DFT results

Calculations on Sr3IrO6 [R-3, no. 148] (at 300 kelvin) with DFT (r2SCAN) yield a cubic forces at classical thermal displacements percent of harmonic of 16, a four phonon percent of heat carrying phonons scattering of 3 and a tunnelling percent of conductivity of 5.
Calculations on ScWMoO6 [P-31c, no. 163] (at 600 kelvin) with r2SCAN+U yield a cubic forces at classical thermal displacements percent of harmonic of 20, a four phonon percent of heat carrying phonons scattering of 7 and a tunnelling percent of conductivity of 11.
With DFT (r2SCAN), we obtain for CrB-type NbB (at 300 kelvin) a cubic forces at classical thermal displacements percent of harmonic of 10, a four phonon percent of heat carrying phonons scattering of 10 and a tunnelling percent of conductivity of 0.00.
With DFT (r2SCAN), we obtain for HfAuAl [F-43m] (at 600 K) a cubic forces at classical thermal displacements percent of harmonic of 19, a four phonon percent of heat carrying phonons scattering of 16 and a tunnelling percent of conductivity of 0.00.
With r2SCAN+rVV10, we obtain for InSbS [C2/m, no. 12] (at 300 kelvin) a cubic forces at classical thermal displacements percent of harmonic of 19, a four phonon percent of heat carrying phonons scattering of 11 and a tunnelling percent of conductivity of 1.
With DFT (r2SCAN), we obtain for orthorhombic perovskite PrInO3 (at 600 kelvin) a cubic forces at classical thermal displacements percent of harmonic of 23, a four phonon percent of heat carrying phonons scattering of 21 and a tunnelling percent of conductivity of 30.
With r2SCAN+U, we obtain for elpasolite Cs2KCrF6 (at 300 kelvin) a cubic forces at classical thermal displacements percent of harmonic of 22, a four phonon percent of heat carrying phonons scattering of 26 and a tunnelling percent of conductivity of 13.
With DFT (r2SCAN), we obtain for ScAsO3 [C2/c, no. 15] (at 300 kelvin) a cubic forces at classical thermal displacements percent of harmonic of 14, a four phonon percent of heat carrying phonons scattering of 4 and a tunnelling percent of conductivity of 6.